{"compound": "Hf2SrBa3Se8", "space_group": "Pm, #6", "method": "BEEF-vdW", "remark": "doubtful: it includes the strain energy of another functional's geometry", "energy of mixing from Ba2HfSe4 and Sr2HfSe4 in the P21/m structure [meV/atom]": -0.273}